DFT results

formula  space group  system  theory  calculated band gap [eV]  expt.
C1 Hf2 N3 Ti2  Cm, No. 8  -0.8% biaxial strain in the (001) plane  r2SCAN meta-GGA  0.00  -
Ge3N4  I-43d  -  DFT-LDA  2.06  -
Hf1 O4 Sn1  P-4m2, No. 115  on the lattice of HfTiO4  LDA+U  2.26  -
ordered Ga0.75Al0.25N  P-43m, No. 215  -2% biaxial strain in the (001) plane  AM05  2.43  Ga0.75Al0.25N (alloy): optical gap = 4.2 eV (film, nanostructure, 10 K, approximate absorption edge, waveguide layer in GaN quantum dot heterostructure, photoluminescence excitation)